Calculated properties

compound	system	theory	remark	thermodynamic threshold energy at 0 K [eV]
gas-phase electron-impact dissociative ionization e + AsO2H → AsO2⁺ + H + 2e	-	B2GP-PLYP-D3(BJ)//ωB97X-D3(BJ)	not checked against measurements	13.13
capture of a free electron by vapor-phase WCl5(OH) with dissociation to WCl5⁻ + OH	-	r2SCAN-D4//ωB97X-D3(BJ)	not checked against measurements	-0.01
gas-phase dissociative ionization e⁻ + SiH3(nBu) → SiH3 + nBu⁺ (rearranged) + 2 e⁻	-	B2GP-PLYP-D3(BJ)//ωB97X-D3(BJ)	not checked against measurements	10.59
the gas-phase dissociative electron attachment e⁻ + GeCl2(OH) → GeCl(OH)⁻ + Cl	-	B2GP-PLYP-D3(BJ)//ωB97X-D3(BJ)	not checked against measurements	1.05
gas-phase ion-pair formation e⁻ + Ir(iPr-amd)(CO)2 → Ir(iPr-amd)(CO)⁻ + CO⁺ + e⁻	iPr-amd: N,N'-diisopropylacetamidinato	ωB97M-V//ωB97X-D3(BJ)	not checked against measurements	15.75
gas-phase dissociative ionization e⁻ + SiMe2I2 → SiMe2I + I⁺ + 2 e⁻	-	PBE0-D3(BJ)//ωB97X-D3(BJ)	not checked against measurements	13.62
the gas-phase dissociative electron attachment e⁻ + AsHMe2 → AsMe2⁻ + H	-	PBE0-D3(BJ)//ωB97X-D3(BJ)	not checked against measurements	2.38
gas-phase ion-pair formation e⁻ + MoO2Cl2(NMe3) → MoO2Cl2⁻ + NMe3⁺ + e⁻	-	ωB97M-V//ωB97X-D3(BJ)	not checked against measurements	5.83
gas-phase dissociative ionization e⁻ + SnMe3(O2CH) → SnMe3⁺ + O2CH + 2 e⁻	-	r2SCAN-D4//ωB97X-D3(BJ)	not checked against measurements	10.33
gas-phase ion-pair formation e⁻ + PhSH → C6H5S⁺ (SMILES [S]c1ccccc1) + H⁻ + e⁻	parent molecule: benzenethiol	ωB97M-V//ωB97X-D3(BJ)	not checked against measurements; a ground state's spin is unsure	11.02
gas-phase dissociative ionization e⁻ + Ni(CO)2(NMe3) → Ni(CO)2⁺ + NMe3 + 2 e⁻	-	PBE0-D3(BJ)//ωB97X-D3(BJ)	not checked against measurements; the double hybrid and the other functionals disagree	8.52
gas-phase dissociative electron attachment e⁻ + HfCl3(OSiMe3) → HfCl2(OSiMe3) + Cl⁻	-	ωB97M-V//ωB97X-D3(BJ)	not checked against measurements	1.74